Simulation summary

GGA-PBE predicts that Ni2GaBi (Pmn21) (+0.8% biaxial strain in the (001) plane) has a volume per atom of 16.4 Å³/atom.
PET-OMat-S (machine-learned potential) gives TiCoNi2Si4 (Pm) (remark: without LO-TO splitting) a highest optical phonon frequency at Γ of 425 cm⁻¹.